Calculated properties

compound & functional & remark & result \\
\hline
Cl_i in amorphous InGaZnO$_{4}$ with a low mass density of 5.24 g/cm³ & DFT-r2SCAN & a learned potential made the glass; not checked against measurements; a lower hop is often missed; one hop doesn't show how mobile it is & standard deviation across sites of the lowest single-hop activation energy of Cl, charge -1 0.32 eV \\
a-In-Ga-Zn-O (In:Ga:Zn = 2:3:1) containing an Cl_i defect & HISS & a learned potential made the glass; not checked against measurements; a lower hop is often missed; one hop doesn't show how mobile it is & standard deviation across sites of the lowest single-hop activation energy of Cl, charge -1 0.55 eV \\
H_i defect in amorphous In-Al oxide, cation ratio In:Al = 2:1 & DFT-HSE06 & a learned potential made the glass; not checked against measurements; only 6 of 12 sites gave a value; in r2SCAN it would probably ionise first at most sites; a larger cell would probably lower r2SCAN's barrier at some sites & site-to-site standard deviation of the minimum single-hop barrier from metal-bound H to a hydroxyl, q = -1 0.21 eV \\
interstitial O in amorphous Ga-Zn oxide (Ga:Zn = 1:2) & DFT-r2SCAN & a learned potential made the glass; not checked against measurements; it may sooner change its charge at some sites; a lower hop is often missed & standard deviation over sites of the lowest single-hop barrier (charge -2, the spare oxide ion moves on) 0.32 eV \\